Compound & System & Functional & Remark & Result \\
\hline
CuI + Si₂H₆ → CuH + SiH₃SiH₂I (gas-phase ligand exchange) & - & collision-limit rate theory on CCSD(T)//ωB97X-D3(BJ) & not checked against measurements; no saddle was found, and the real rate may be far lower & log10 of an upper bound on the high-pressure-limit rate coefficient in cm³ molecule⁻¹ s⁻¹ at 100 °C -20.8; log10 of an upper bound on the high-pressure-limit rate coefficient in cm³ molecule⁻¹ s⁻¹ at 200 °C -18.3; log10 of an upper bound on the high-pressure-limit rate coefficient in cm³ molecule⁻¹ s⁻¹ at 300 °C -16.7; log10 of an upper bound on the high-pressure-limit rate coefficient in cm³ molecule⁻¹ s⁻¹ at 400 °C -15.5 \\
O vacancy near the amorphous Al₂O₃/β-Ga₂O₃(2̄01) interface & 6.0 Å into the β-Ga2O3 from interface 1, total charge 0, reaction: the O vacancy + H2 → 2 H on its cations & HSE06 + transition-state theory with a kT/h prefactor & one path at one site in one model; the H2 is bound to the site; not checked against measurements & decadic logarithm of the ZPVE-corrected rate constant of the reverse reaction in s⁻¹ at 125 °C -10.1; decadic logarithm of the ZPVE-corrected rate constant of the reverse reaction in s⁻¹ at 400 °C -0.5 \\